[harmonic transition-state theory on RPBE//rev-vdW-DF2] RhCl(PF₃)₂* → RhCl(PF₃)* + PF₃* on Rh(211) precovered with 5.6 Cl atoms/nm², 1.78 nm² surface supercell (remark: may be too fast, as any rise to the separated fragments isn't counted): log10(reaction probability per collision from the gas) at 300 °C, site blocking by the layer ignored = -5.2
[harmonic transition-state theory on RPBE//rev-vdW-DF2] reaction Ni(iPr-dad)2* → Ni(iPr-dad)* + iPr-dad* on Al/Ni-terminated NiAl(110) precovered with 1.8 CH3CH(CH2)CH3 per nm², 1.64 nm² cell, iPr-dad: 1,4-diisopropyl-1,4-diazabutadiene (remark: any barrier to entering the layer is left out; DFT didn't follow the whole path; may be too fast, as any rise to the separated fragments isn't counted): log10(reaction probability per collision from the gas) at 300 °C, site blocking by the layer ignored = -39.6
[harmonic transition-state theory on optB88-vdW//rev-vdW-DF2] reaction SiH3CH3* → CH3* + SiH3* on Si-terminated MnP-type RhSi(011) (axes b < a < c) precovered with 8.8 CH3 per nm², 1.58 nm² surface supercell (remark: the same calculation in rev-vdW-DF2 missed its lab check on clean surfaces' barriers; the layer has a lower arrangement that the search missed; counts from the reactant's rearranged layer; the top may be too high, as its layer is in a higher form than the reactant's; the search may have missed a lower arrangement of the layer; only an estimate, as no saddle converged): log10(reaction probability per collision from the gas) at 300 °C, site blocking by the layer ignored = -31.4
[harmonic transition-state theory on rev-vdW-DF2] surface reaction NH₃_ads → NH₂_ads + H_ads on Ru(0001) with 2.9 × 10¹⁴ cm⁻² of preadsorbed CH₂CHCH₂, 1.02 nm² surface supercell (remark: this method missed its lab check on clean surfaces' barriers; any barrier to entering the layer is left out): log10(reaction probability per collision from the gas) at 300 °C, site blocking by the layer ignored = -3.9
[harmonic transition-state theory on optB88-vdW//rev-vdW-DF2] reaction AlCl3* → AlCl2* + Cl* on Al-terminated θ-CuAl2(001) precovered with 3.8 (Cp) per nm², 1.83 nm² surface supercell (remark: the same calculation in rev-vdW-DF2 missed its lab check on clean surfaces' barriers; the surface itself rearranges; the layer rearranges into a higher form than its reference, and a lower one may exist; the search may have missed a lower arrangement of the layer; any barrier to entering the layer is left out; only an estimate, as no saddle converged; may be too fast, as any rise to the separated fragments isn't counted): log10(reaction probability per collision from the gas) at 300 °C, site blocking by the layer ignored = -6.1
[harmonic transition-state theory on r2SCAN+rVV10//rev-vdW-DF2] SiH₂I₂* dissociation to SiHI₂* + H* on the Ru/Si termination of CsCl-type RuSi(110), Cl-precovered at 7.2 nm⁻², 0.97 nm² surface supercell (remark: the same calculation in rev-vdW-DF2 missed its lab check on clean surfaces' barriers; the surface itself rearranges; the layer rearranges into a higher form than its reference, and a lower one may exist; any barrier to entering the layer is left out): log10(reaction probability per collision from the gas) at 300 °C, site blocking by the layer ignored = -6.1
[harmonic transition-state theory on r2SCAN+rVV10//rev-vdW-DF2] elementary step Co(CO)₃(NO)* → Co(CO)₃* + NO* over the Si termination of CoSi₂(111) in the presence of preadsorbed cobalt (5.4 atoms/nm²), 1.12 nm² surface supercell (remark: the same calculation in rev-vdW-DF2 missed its lab check on clean surfaces' barriers; may be too fast, as any rise to the separated fragments isn't counted): log10 of the reaction probability per gas-surface collision at 300 °C = 0.0
[harmonic transition-state theory on r2SCAN+rVV10//rev-vdW-DF2] Nb(CH₃)₃Cl₂* → Nb(CH₃)₃Cl* + Cl* over Si-terminated NbSi₂(10-12) in the presence of 6.5 CH₃ per nm², 1.53 nm² surface supercell (remark: the same calculation in rev-vdW-DF2 missed its lab check on clean surfaces' barriers; the barrier may be far too high, as the path may not begin at the reactant's lowest pose; the surface itself rearranges; the layer rearranges into a higher form than its reference, and a lower one may exist; may include a further rebuilding of the surface; no saddle was found on the path; may be too fast, as any rise to the separated fragments isn't counted): log10(reaction probability per collision from the gas) at 300 °C, site blocking by the layer ignored = -20.5
[harmonic transition-state theory on rev-vdW-DF2] CoH(PF₃)₄* ⟶ CoH(PF₃)₃* + PF₃* on Co/Si-terminated CoSi(100) with a CH₃ areal density of 5.1 per nm², 1.56 nm² surface supercell (remark: this method missed its lab check on clean surfaces' barriers; only an estimate, as no saddle converged; may be too fast, as any rise to the separated fragments isn't counted): log10(reaction probability per collision from the gas) at 300 °C, site blocking by the layer ignored = -14.4
[harmonic transition-state theory on RPBE//rev-vdW-DF2] the reaction Ru(chd)(CO)3* → Ru(CO)3* + chd* on Al-terminated RuAl(100) precovered with 1.9 CH3CH(CH2)CH3 per nm², 1.61 nm² cell, chd: 1,3-cyclohexadiene (remark: a lower path may have been missed; any barrier to entering the layer is left out; DFT didn't follow the whole path; may be too fast, as any rise to the separated fragments isn't counted): log10(reaction probability per collision from the gas) at 300 °C, site blocking by the layer ignored = -16.5
[harmonic transition-state theory on RPBE//rev-vdW-DF2] dissociation of adsorbed SiH₄ into adsorbed SiH₃ and H on I-precovered Mo(110) (6.2 I atoms per nm²), 1.12 nm² surface supercell (remark: any barrier to entering the layer is left out; the saddle is mainly another motion than the bond's breaking): log10(reaction probability per collision from the gas) at 300 °C, site blocking by the layer ignored = -9.7
[harmonic transition-state theory on optB88-vdW//rev-vdW-DF2] reaction Si2H6* → 2 SiH3* on Si-terminated tetragonal WSi2(112) precovered with 9.6 CO per nm², 1.24 nm² surface supercell (remark: the same calculation in rev-vdW-DF2 missed its lab check on clean surfaces' barriers; the layer has a lower arrangement that the search missed; the saddle has no imaginary mode on a rigid slab; the surface itself rearranges; counts from the reactant's rearranged layer; the top may be too high, as its layer is in a higher form than the reactant's; the search may have missed a lower arrangement of the layer; may include a further rebuilding of the surface; the layer is metastable; DFT didn't follow the whole path): log10(reaction probability per collision from the gas) at 300 °C, site blocking by the layer ignored = -15.1
[harmonic transition-state theory on optB88-vdW//rev-vdW-DF2] reaction Sc(N(CH3)2)3* → Sc(N(CH3)2)2* + N(CH3)2* on Al/Sc-terminated Al3Sc(111) precovered with 10.3 H per nm², 2.03 nm² surface supercell (remark: the same calculation in rev-vdW-DF2 missed its lab check on clean surfaces' barriers; may be too fast, as any rise to the separated fragments isn't counted): log10(reaction probability per collision from the gas) at 300 °C, site blocking by the layer ignored = 0.0
[harmonic transition-state theory on optB88-vdW//rev-vdW-DF2] Si₃H₈* → SiH₃SiH₂SiH₂* + H* on Si-terminated C54-TiSi₂(111) with preadsorbed N(CH₃)₂ at 3.7 nm⁻², 1.36 nm² surface supercell (remark: the same calculation in rev-vdW-DF2 missed its lab check on clean surfaces' barriers; the surface itself rearranges; the layer rearranges into a higher form than its reference, and a lower one may exist; any barrier to entering the layer is left out): log10(reaction probability per collision from the gas) at 300 °C, site blocking by the layer ignored = -10.4
[harmonic transition-state theory on RPBE//rev-vdW-DF2] reaction Si₂Cl₆* → SiCl₂SiCl₃* + Cl* on Ni/Si-terminated NiSi(111) precovered with 5.2 Cl per nm², 1.16 nm² surface supercell (remark: the barrier may be too high, as the path starts above the reactants' lowest state; the layer rearranges into a higher form than its reference, and a lower one may exist; the search may have missed a lower arrangement of the layer; may be too fast, as any rise to the separated fragments isn't counted): log10(reaction probability per collision from the gas) at 300 °C, site blocking by the layer ignored = -30.8
[harmonic transition-state theory on RPBE//rev-vdW-DF2] SiH₃N(CH₃)₂* → N(CH₃)₂* + SiH₃* step on Si-terminated Mo₃Si(110) already holding 3.7 PF₃* per nm², 1.35 nm² surface supercell (remark: may be too fast, as any rise to the separated fragments isn't counted): log10(reaction probability per collision from the gas) at 300 °C, site blocking by the layer ignored = -22.0